Computed values

With r²SCAN+DMFT on the frontier bands at 600 K, paramagnetic, we obtain for Ba$_2$VO$_4$ in P2$_1$/c, no. 14 a gap of the paramagnet by DMFT on the frontier bands of 2.34 eV and a lasting local moment by DMFT on the frontier bands of 1 μB.
Calculations on perovskite scandium chromite with r²SCAN+DMFT on the frontier bands at 600 K, paramagnetic yield a gap of the paramagnet by DMFT on the frontier bands of 3.78 eV and a lasting local moment by DMFT on the frontier bands of 3 μB.
With r²SCAN+DMFT on the frontier bands at 600 K, paramagnetic, we obtain for ZnMo$_2$O$_4$ in Fd-3m, no. 227 a gap of the paramagnet by DMFT on the frontier bands of 1.77 eV and a lasting local moment by DMFT on the frontier bands of 2.9 μB.
With r²SCAN+DMFT on the frontier bands at 600 K, paramagnetic, we obtain for GeV$_2$O$_6$ in P-1, no. 2 a gap of the paramagnet by DMFT on the frontier bands of 1.84 eV and a lasting local moment by DMFT on the frontier bands of 1 μB.